formula, case, method, remark, "long-range migration enthalpy E_m from the ground-state site, q = +1 [eV]"
interstitial H in amorphous InGaZnO4 of low density (4.75 g/cm³), 168-atom sample no. 4, r2SCAN, "a learned potential made the glass; the activation energy is too high, to judge by measurements", 1.47